DFT results

r²SCAN+rVV10 predicts that single Cs atom on S-deficient freestanding monolayer 1H-WS₂, one S atom removed from the top surface (remark: not checked against measurements) has a penetration barrier from above, relative to the landing site of 13.47 eV and a ΔE‡ for upward passage through the sheet, relative to the landing site on the lower face of 13.05 eV. RPBE on rescaled rev-vdW-DF2 geometries predicts that the S_Co defect 0.9 Å beneath the Co/Si-terminated (100) surface of CoSi (structural relaxation displaces sulfur from the site) (remark: the same calculation in rev-vdW-DF2 missed its lab check on pure metals; metastable, as the impurity lies lower away from the site) has an E_segr from a like site at 4.3 Å depth to this site (negative if exothermic) of -4.16 eV. rev-vdW-DF2//r²SCAN+rVV10 predicts that the removal of one surface atom as AlBr2(g) on Br adsorbed on clean Al(111), coverage 7.3 nm⁻² (cell area 0.83 nm²) (remark: not checked against measurements; a rebuilt layer, which a real surface needn't reach; an upper bound) has an energy required for removal at the least strongly held site found, any ligands being taken from the surface of 2.17 eV. r²SCAN+rVV10 gives a freestanding (001)-oriented monoclinic ZrO₂ (P21/c) thin film with a thickness of 6 cation layers (with 2 adsorbed H₂O per face in a 27 Å² surface unit cell) (remark: not checked against measurements) an average Bader charge per cation in cation layer 1 from each surface, both sides averaged of 2.67 e, an average Bader charge per cation in cation layer 2 from each surface, both sides averaged of 2.67 e and an average Bader charge per cation in cation layer 3 from each surface, both sides averaged of 2.67 e. PBE0-D3(BJ)//ωB97X-D3(BJ) predicts that bond scission in a free W(CO)₄(N₂) molecule to form W(CO)₄ and N₂ (remark: not checked against measurements) has a D_0 of 1.10 eV. HSE06 on r²SCAN geometries predicts that a Ga atom (bonded to 4 O; 3.34 Å from the defect) at an O vacancy (charge +2; the missing O was bonded to 2 In, 1 Ga and 1 Zn; nearest metals In at 2.0 Å, Zn at 2.1 Å, Ga at 2.3 Å, In at 2.8 Å and In at 2.8 Å) in InGaZnO₄ (amorphous, quench rate = 3 K/ps) (remark: such values missed their lab check; a learned potential made the glass; includes a lasting rearrangement of the glass) has a gallium-71 quadrupolar coupling C_Q of 25.1 MHz. HISS gives hydrogen interstitial defect in a-Ga-Zn-O, Ga/Zn = 2/1 (averaged over sites) (remark: a learned potential made the glass; not checked against measurements; some of its traps are shallow in r2SCAN, and may ionise in a larger cell) an energy of a hydroxyl with two nearby trapped electrons relative to the hydride in charge state -1 of -0.04 eV. HISS gives a single N₂ molecule in an interstitial position in amorphous 1:3 In-Zn oxide (at a site beside a void where it rests at charge 0 as an N2 molecule, with N bonded to Zn at 2.06 Å, and N bonded to Zn at 2.46 Å, Fermi level at the conduction band minimum, against N2 gas) (remark: a learned potential made the glass; not checked against measurements; without dispersion; one site in one model) an energy of formation for charge state 0 of 1.61 eV.